Computed values

Task: estimate the r2SCAN+rVV10 result for an I atom (in H2ISi; bonded to Si, and to Si of the surface) of reacted SiH2I2 (split into H2ISi (on N and Si) and I (on Si)) on bare β-Si$_{3}$N$_{4}$ (0001) surface (adsorbed at an areal density of 0.67/nm²) (remark: the surface is metastable, as it has a lower form; other products may be lower).
Answer: length of the I–Si bond 2.52 Å, adsorbate–substrate bond distance d(I–Si) 2.68 Å and height above the topmost non-hydrogen atom of the adsorbate-free surface 2.2 Å